We ran PBEsol + non-self-consistent spin-orbit coupling on rescaled r2SCAN geometries on a free-standing 1.05 nm thick (100) film of cubic AlIr (#221) (7 atomic planes, top and bottom surfaces terminated by aluminum) (remark: run without spin, though it may be magnetic) and found that its N(E_F) is 0.645 states/(eV atom).
When a free-standing 0.46 nm diameter [10-10] nanowire of TaN (P-6m2) (8 atoms per repeat, as Ta4N4) is calculated with RPBE on rescaled r2SCAN geometries (remark: partly reconstructed from the ideal cut), the Fermi-level density of states D(E_F) after broadening (E_F lying in the energy gap) is 0.0001 states/(eV atom).
When randomly placed O atoms on C sites in TiC (Fm-3m) (2.9 per 100 lattice sites, or 6% of the C sites) is calculated with LDA on PBEsol geometries, the N(E_F) is 0.18 states/(eV atom).
When a free-standing 2.36 nm thick (001) film of tetragonal niobium monoarsenide (NbAs) (#109) (16-atomic-layer slab, asymmetrically terminated, topmost layer Nb) is calculated with PBEsol on rescaled r2SCAN geometries, the N(E_F) is 0.361 states/(eV atom).
When antisite disorder in cubic scandium trialuminide (Al3Sc) (#221) (long-range atomic order 0.00, ordered limit 1, random limit 0) is calculated with r2SCAN on PBEsol geometries (remark: the lattice partly rebuilt itself on relaxing; a cell changed shape, which a film might not allow), the N(E_F) is 0.50 states/(eV atom) and the energy per atom relative to the perfect crystal is 0.272 eV atom⁻¹.
When antisite disorder in orthorhombic hafnium monosilicide (HfSi) (#62) (long-range atomic order 0.75, ordered limit 1, random limit 0) is calculated with r2SCAN on PBEsol geometries (remark: the lattice partly rebuilt itself on relaxing; a cell changed shape, which a film might not allow), the N(E_F) is 0.44 states/(eV atom) and the energy per atom relative to the perfect crystal is 0.359 eV atom⁻¹.
When randomly placed interstitial C atoms in Rh (Fm-3m) (5.8 per 100 lattice sites) is calculated with r2SCAN on PBEsol geometries, the N(E_F) is 1.3 states/(eV atom).
When amorphous HfAl (a-HfAl) (prepared by the melt-quenching technique) is calculated with LDA on PBEsol geometries (remark: a learned potential made the glass), the DOS at the Fermi level is 0.70 states/(eV atom) and the energy above the Cmcm crystal is 0.191 eV/atom.
When randomly placed Ru vacancies in cubic ruthenium monosilicide (RuSi) (#221) (Ru-site fraction 6%, overall site fraction 2.8/100) is calculated with DFT (PBEsol), the N(E_F) is 0.20 states/(eV atom).
When antisite disorder in Al8Mo3 (C2/m) (long-range order parameter 0.75, where 1 is ordered and 0 random) is calculated with DFT (PBEsol) (remark: a cell changed shape, which a film might not allow), the N(E_F) is 0.37 states/(eV atom) and the energy per atom relative to the perfect crystal is 0.138 eV atom⁻¹.
When a free-standing 1.87 nm thick (110) film of cubic elemental tantalum (Ta) (#229) (8-atomic-layer-thick film) is calculated with PBEsol on rescaled r2SCAN geometries, the N(E_F) is 1.23 states/(eV atom).
We ran PBEsol on rescaled r2SCAN geometries on a free-standing 0.83 nm diameter [110] nanowire of cubic columbium (Nb) (#229) (14-atom repeat unit) (remark: functionals differ widely on its moments) and found that its N(E_F) is 1.37 states/(eV atom).
When a free-standing 3.08 nm thick (10-10) film of hexagonal molybdenum monophosphide (MoP) (#187) (22-atomic-layer slab, asymmetrically terminated, topmost layer P) is calculated with r2SCAN meta-GGA, the N(E_F) is 0.436 states/(eV atom).
We ran PBEsol + non-self-consistent spin-orbit coupling on rescaled r2SCAN geometries on a free-standing 1.09 nm thick (110) film of Ir (Fm-3m) (8 atomic layers, with 9.5 F atoms/nm² adsorbed in an ordered layer on the top face) (remark: functionals differ widely on its moments) and found that its density of states at the Fermi energy per conductor atom is 1.19 states/(eV atom).
We ran r2SCAN meta-GGA on a free-standing 1.06 nm diameter [010] nanowire of orthorhombic rhodium monosilicide (RhSi) (#62) (wire stoichiometry Rh10Si10, 20 atoms in the 1D unit cell) (remark: partly reconstructed from the ideal cut; another spin state competes) and found that its N(E_F) is 0.631 states/(eV atom).
When a free-standing 0.77 nm diameter [100] nanowire of NiSi (Pnma) (20 atoms per repeat, as Ni10Si10) is calculated with PBEsol on rescaled r2SCAN geometries (remark: partly reconstructed from the ideal cut), the N(E_F) is 0.542 states/(eV atom).